Computed values

According to DFT (r2SCAN), a Zn atom (bonded to 5 O; 3.78 Å from the defect) at an O vacancy (charge 0; the missing O was bonded to 3 In and 1 Ga; nearest metals Ga at 1.8 Å, In at 2.0 Å, In at 2.3 Å, In at 2.6 Å and Ga at 3.6 Å) in InGaZnO4 in the amorphous phase (remark: not checked against measurements; a learned potential made the glass; it may ionize in a larger cell; with the core hole its sign may differ) has a Zn 1s binding energy shift without final-state effects, relative to the Zn average in the defect-free film of 0.34 eV and an initial-state Zn 1s core-level shift (CLS) from the same atom's binding energy in the pristine structure of 0.18 eV.

At the DFT (r2SCAN) level, a Zn atom (bonded to 4 O; 3.38 Å from the defect) at an O vacancy (charge 0; the missing O was bonded to 1 Ga and 2 Zn; nearest metals Ga at 1.5 Å, Zn at 1.7 Å, Zn at 1.7 Å, Zn at 3.4 Å and Zn at 3.4 Å) in amorphous indium gallium zinc oxide with an atomic ratio of In:Ga:Zn = 1:1:4 (remark: not checked against measurements; a learned potential made the glass; with the core hole its sign may differ) shows a Zn 1s binding energy shift without final-state effects, relative to the Zn average in the defect-free film of 0.12 eV and an initial-state Zn 1s core-level shift (CLS) from the same atom's binding energy in the pristine structure of -0.09 eV.

According to DFT (r2SCAN), a Zn atom (bonded to 4 O; 3.93 Å from the defect) at interstitial H (charge -1; as a hydroxyl; nearest metals Ga at 2.3 Å, Zn at 2.4 Å, Zn at 2.5 Å, Zn at 2.5 Å and In at 3.1 Å) in amorphous indium gallium zinc oxide with an atomic ratio of In:Ga:Zn = 1:1:2 (remark: not checked against measurements; a learned potential made the glass; it may ionize in a larger cell; metals trap two of the electrons, and in HSE06 such forms are almost never as stable as charge +1; without the cell's charged background, about 0.2 eV higher per unit of positive charge; with the core hole its sign may differ) has a Zn 1s binding energy shift without final-state effects, relative to the Zn average in the defect-free film of -0.09 eV and an initial-state Zn 1s core-level shift (CLS) from the same atom's binding energy in the pristine structure of -0.01 eV.

According to DFT (r2SCAN), a Zn atom (bonded to 4 O; to 5 O without the defect; 2.67 Å from the defect) at an O vacancy holding two H (charge 0; as two H on metals; the missing O was bonded to 2 In, 1 Ga and 1 Zn; nearest metals In at 1.6 Å, Ga at 1.8 Å, Zn at 2.7 Å, In at 3.3 Å and Ga at 3.8 Å) in amorphous indium gallium zinc oxide with an atomic ratio of In:Ga:Zn = 1:3:2 (remark: not checked against measurements; a learned potential made the glass; the structure isn't a minimum in HSE06; includes a lasting rearrangement of the glass; with the core hole its sign may differ) has a Zn 1s binding energy shift without final-state effects, relative to the Zn average in the defect-free film of 0.25 eV and an initial-state Zn 1s core-level shift (CLS) from the same atom's binding energy in the pristine structure of 0.28 eV.

According to DFT (r2SCAN), a Zn atom (neighbours O at 1.91, 1.94 and 2.01 Å; H at 1.70 Å; nearest metal Zn at 2.97 Å; 1.7 Å from the defect) at interstitial H (charge -1; as H on metal; nearest metals Zn at 1.7 Å, In at 1.9 Å, Zn at 2.3 Å, In at 2.7 Å and In at 3.3 Å) in amorphous indium gallium zinc oxide with an atomic ratio of In:Ga:Zn = 3:1:1 (remark: not checked against measurements; a learned potential made the glass; usually not the lowest form at this charge; includes a lasting rearrangement of the glass; without the cell's charged background, about 0.2 eV higher per unit of positive charge; with the core hole its sign may differ) has a Zn 1s binding energy shift without final-state effects, relative to the Zn average in the defect-free film of 0.24 eV and an initial-state Zn 1s core-level shift (CLS) from the same atom's binding energy in the pristine structure of -0.18 eV.

According to DFT (r2SCAN), a Zn atom (bonded to 4 O; 2.39 Å from the defect) at interstitial H (charge -1; as a hydroxyl; nearest metals Zn at 2.4 Å, Ga at 2.5 Å, Zn at 2.6 Å, In at 2.8 Å and In at 3.0 Å) in amorphous indium gallium zinc oxide with an atomic ratio of In:Ga:Zn = 5:1:6 (remark: not checked against measurements; a learned potential made the glass; it may ionize in a larger cell; metals trap two of the electrons, and in HSE06 such forms are almost never as stable as charge +1; without the cell's charged background, about 0.2 eV higher per unit of positive charge; with the core hole its sign may differ) has a Zn 1s binding energy shift without final-state effects, relative to the Zn average in the defect-free film of 0.10 eV and an initial-state Zn 1s core-level shift (CLS) from the same atom's binding energy in the pristine structure of 0.10 eV.

According to DFT (r2SCAN), a Zn atom (bonded to 4 O; to 5 O without the defect; 3.99 Å from the defect) at an O vacancy (charge +2; the missing O was bonded to 4 Zn; nearest metals Zn at 1.9 Å, Zn at 2.4 Å, Zn at 2.7 Å, Zn at 2.8 Å and Ga at 3.1 Å) in amorphous gallium-zinc oxide (1:5 Ga:Zn) (remark: not checked against measurements; a learned potential made the glass; includes a lasting rearrangement of the glass; without the cell's charged background, about 0.2 eV higher per unit of positive charge; with the core hole its sign may differ) has a Zn 1s binding energy shift without final-state effects, relative to the Zn average in the defect-free film of 0.31 eV and an initial-state Zn 1s core-level shift (CLS) from the same atom's binding energy in the pristine structure of 0.44 eV.

According to DFT (r2SCAN), a Zn atom (bonded to 4 O; 3.06 Å from the defect) at interstitial H (charge -1; as H on metal; nearest metals Zn at 1.6 Å, Zn at 1.7 Å, In at 2.7 Å, Zn at 2.7 Å and In at 2.8 Å) in amorphous In-Zn oxide (In:Zn = 1:3) (remark: not checked against measurements; a learned potential made the glass; usually not the lowest form at this charge; without the cell's charged background, about 0.2 eV higher per unit of positive charge; with the core hole its sign may differ) has a Zn 1s binding energy shift without final-state effects, relative to the Zn average in the defect-free film of 0.14 eV and an initial-state Zn 1s core-level shift (CLS) from the same atom's binding energy in the pristine structure of 0.02 eV.